Simulation summary

[PBEsol ΔSCF on HSE06 geometries] monoclinic HfO2(001) on amorphous SiO2, Hf atom (bonded to 8 O at 2.05 to 2.60 Å; 3.3 Å from the defect's centre; 1.4 Å into the monoclinic HfO2 from the interface) at an O vacancy with added N (charge +2; spin moment 1 μB; 0.3 Å into the amorphous SiO2 from the interface) in a stack (remark: atoms' shifts narrowly missed their lab check; one small model of the interface; includes a wider rearrangement of the stack; atoms move off their sites; the frozen core made Hf's shifts 21% too large in test molecules): Hf 4f core-level shift in the initial-state approximation, referenced to the average over interior sites of defect-free m-HfO2 = 0.96 eV, final-state component of the Hf 4f CLS vs. the mean line in the interior of pristine m-HfO2 = -0.01 eV